| crystal | symmetry | system | functional | remark | result |
|---|---|---|---|---|---|
| arsenic triselenide | C2/m | Li_As center, at the 4i position with 6 Se nearest neighbours, average bond length 2.68 Å, under the growth conditions giving the lowest formation energy, Δμ(Li) = -2.25 eV, Δμ(As) = -0.31 eV vs. the elemental references | r²SCAN+rVV10 with HSE06 band edges | not checked against measurements | defect formation energy at the valence band maximum (q = 0) 1.20 eV; defect formation energy at the valence band maximum (q = -2) 1.23 eV; defect formation energy with EF halfway between the VBM and CBM 0.17 eV |
| slab model of the antipolar orthorhombic Pbca ZrO₂ (100) surface (free-standing, 6 cation layers) | - | indices referred to a 10.1 × 5.3 × 5.1 Å cell, 2 O adsorbed as peroxide per 27 Å² surface cell on each side | r²SCAN+rVV10 | not checked against measurements; the bare film is only metastable | adsorption energy per O atom as peroxide, relative to the bare film and O₂ (negative if favorable) 0.090 eV; shift in bulk-based ionization potential from the bare-slab value (averaged over both surfaces) 1.66 eV |
| the reaction Rh(CH2CHCHCH2)Cp(g) + 1/2 CH3OH(g) → Rh(s) + CpH(g) + CH2CHCHCH2(g) + 1/2 HCHO(g) | - | - | r²SCAN+rVV10//rev-vdW-DF2 | this method missed its lab check, putting depositions too far uphill | electronic energy of reaction 0.66 eV; ΔG_rxn (200 °C, each gas at 1 bar) -0.30 eV; ΔG_rxn (300 °C, each gas at 1 bar) -0.48 eV; ΔG_rxn (400 °C, each gas at 1 bar) -0.65 eV |
| h-boron nitride | - | Hᵢ center, total spin moment of 0 μB in the +1 charge state and 1 μB in the 0 charge state | DD-r²SCAN + one-dimensional multiphonon theory with HSE06 coupling | one charge is never the lowest (negative U); the carrier changes its orbital on the way; such values missed their lab check badly, and real capture can be far faster | direct MPE hole capture cross section at 300 K (initial charge 0) 3.8e-19 cm² |
| a-In–Ga–Zn–O with cation ratio In:Ga:Zn = 3:2:1 | - | O atom (bonded to 4 In at 2.14 to 2.27 Å), no defects, quench #5 | LAK on r²SCAN geometries | such values missed their lab check; a learned potential made the glass | ¹⁷O C_Q -1.31 MHz |
| a-In-Zn-O (cation ratio In:Zn = 5:1) | - | O atom (bonded to 3 In at 2.04 to 2.14 Å), no defects, quench #5 | r²SCAN with semicore states | such values missed their lab check; a learned potential made the glass | ¹⁷O C_Q 4.45 MHz |
| vitreous La₂O₃ | - | one He atom, at rest in the deepest energy well of a single cell, centered 2.62 Å from the closest atom of the undisturbed matrix, with a closest contact of 2.68 Å between He and O | r²SCAN+rVV10 | a learned potential made the glass | net atomic charge on He (Bader) -0.04 e; maximum host-atom displacement 0.08 Å; glass-network distortion energy ΔE_dist 0.01 eV |
| aluminum | Fm3̄m | He hopping between interstitial positions, helium pressure of 1 bar, dilute limit assumed, ignoring compound formation | r²SCAN + harmonic transition-state theory | not checked against measurements; rough, as the barrier is comparable to kT | log₁₀[Φ/(atoms m⁻¹ s⁻¹)] at 100 °C -37.2; log₁₀[Φ/(atoms m⁻¹ s⁻¹)] at 400 °C -13.1; log₁₀[Φ/(atoms m⁻¹ s⁻¹)] at 800 °C -1.9 |
| Si₀.₅Ge₀.₅(100) (2×1), H-capped on every dimer atom, with 0.8 nm⁻² of the H exchanged for Cl | - | recoil ejection of SiCl from the surface, center-of-mass impulse on SiCl along the outward normal, with its Si atom 1.94 Å below the highest atom and 3 Si-Ge bonds to the substrate, cell area 1.22 nm², T = 0 K | r²SCAN+rVV10 on r²SCAN geometries | not checked against measurements | energy required to fully detach neutral SiCl without re-optimisation of either fragment 6.07 eV |
| amorphous InGaZnO4 (cooled at 3 K/ps) | - | O atom (of a hydroxyl; neighbours Zn at 2.01 Å (which has 4 O), Zn at 2.03 Å (4 O), In at 2.19 Å (6 O); H at 1.004 Å; 1.0 Å from the defect) at interstitial H (charge +1; as a hydroxyl; nearest metals Zn at 2.4 Å, Zn at 2.4 Å, In at 2.6 Å, Zn at 2.7 Å and In at 2.9 Å) | r²SCAN with a full core hole | such values missed their lab check; a learned potential made the glass | defect-induced shift of the same atom's O K-edge onset 1.46 eV; O K-edge absorption centroid shift relative to the same atom without the defect 0.88 eV |
| clean InP(111)A-(2×2) surface | - | reaction Si2H6(g) → SiH3* + SiH3* (dissociative adsorption; SiH3 goes to the In atom and SiH3 to the P atom) at two bonded surface atoms (bare In and bare P), 1.80 nm² supercell | rev-vdW-DF2//r²SCAN+rVV10 | not checked against measurements | E_ads before reaction (negative = bound) -0.34 eV; ΔE_rxn from the separated reactants to the product -0.36 eV |
| bare RuO2(110) | - | ordered monolayer of the thiol C8H18S (R-SH → RS* + H*, R = octyl, H* on a surface anion), 3.4 molecules per nm², 2 per cell | optB88-vdW on rev-vdW-DF2 geometries | this kind of calculation missed its lab check; r2SCAN+rVV10's magnetism here may be an artefact; such changes were mostly too negative; noisy by about 0.05 eV; without spin, though the layer may be magnetic | overlayer-induced change in work function ΔW -0.83 eV |